Ti4C3N in Pm-3m, No. 221, +1.5% uniaxial strain parallel to [001] by DFT (PBEsol) → calculated band gap 0.00 eV
La2LuAlO6 in C2/m, No. 12, -2.4% uniaxial strain parallel to [010] by PBE0@PBE → calculated band gap 6.71 eV
Hf2N2O in C2/c, No. 15 by HSE06 hybrid DFT → calculated band gap 3.23 eV
Ta4CBr in P4mm, No. 99 by DFT (PBE) → calculated band gap 0.00 eV
Ge2SiN4 in Cc, No. 9, sheared by +2.4% between the [100] and [010] axes by DFT (PBE) → calculated band gap 2.29 eV
CaMgSi2O6 diopside, +1.5% uniaxial strain parallel to [010] by PBE0@PBE → calculated band gap 7.48 eV
Nb2CN in P4/nmm, No. 129, +1.5% uniaxial strain parallel to [001] by DFT (PBEsol) → calculated band gap 0.00 eV
ZrWMo2Se2Te6 in Pm, No. 6, P = 2 GPa by DFT (PBE) → calculated band gap 0.00 eV
ScFeCl6, 2D slab, under an in-plane biaxial strain of +1% by HSE06 hybrid DFT → calculated band gap 3.14 eV
CdHgZn3Se5 in Imm2, No. 44 by r2SCAN meta-GGA → calculated band gap 0.84 eV
GaAl4As5 in R3m by DFT (PBEsol) → calculated band gap 1.22 eV
RbOH in P21/m, No. 11, +0.75% isotropic strain within the (010) plane by GW (G0W0@PBE) → calculated band gap 5.76 eV
Li2NiW2O8 in P-1, No. 2 by DFT (PBE) → calculated band gap 1.27 eV
Ti3C2Ge in P63/mmc, -0.75% biaxial strain in the (0001) plane by DFT (PBE) → calculated band gap 0.00 eV; vs measured: unstrained Ti3C2Ge (MAX phase, P63/mmc): band gap 0 eV (a metal, no gap)
h-BN by GW (G0W0@PBE) → calculated band gap 5.20 eV; vs measured: band gap 6.1 eV (h-BN)
PbSiCSn in Pmm2, No. 25, +1% uniaxial strain parallel to [010] by DFT-LDA → calculated band gap 0.00 eV
LiAlS2 in R3m by LAK → calculated band gap 2.43 eV
TaC in Fm-3m, No. 225, same cell size and shape as ZrC by PBE+SOC → calculated band gap 0.00 eV
Pb3WS6 in Fm-3m, No. 225, same cell size and shape as Ba3WS6 by HSEsol → calculated band gap 0.26 eV
RbBr in P63/mmc, No. 194 by GW (G0W0@PBE) → calculated band gap 6.70 eV; vs measured: RbBr (rocksalt, Fm-3m): band gap 7.4 eV
beta-Si3N4 in P63/m, No. 176, p = 4 GPa, P63 before relaxation by rSCAN → calculated band gap 5.02 eV; vs measured: Si3N4 (amorphous) at ambient pressure: band gap 5.0 eV (stoichiometric)
Mg4SSe2Te in P3m1 by DFT (PBE) → calculated band gap 1.58 eV
HfZrS3Se in P3m1, +3.6% biaxial strain in the (0001) plane by PBE+D3(BJ) → calculated band gap 0.77 eV
InSe in I4/mcm, No. 140, same cell size and shape as InTe by DFT (PBE) → calculated band gap 0.49 eV; vs measured: unstrained InSe (phase not stated): band gap 1.26 eV